First-principles data

According to r2SCAN+rVV10, an isolated Mo adatom on a pseudomorphic Zn monolayer on Cu(100) (remark: the added element's arrangement is assumed) has a minimum adatom–Zn distance at the TS of the lowest-barrier hop of 2.55 Å, a height above the topmost atom of the clean surface at the saddle point of the lowest-barrier hop of 1.94 Å, a Bader partial charge at the lowest-barrier hop's transition state of 0.29 e and an adatom local spin magnetic moment, magnitude, by Hirshfeld analysis at the saddle of the minimum-barrier hop of 4.21 μB.